Calculated properties

Crystal; Symmetry; Case; Functional; Work function [eV]
Ti3CN2 (1 0 0) surface; C2/m; 13.5 Å thick film; LDA; 3.9
CuTe (1 1 0) surface; Fm-3m; 5.7 Å thick film; LDA; 4.9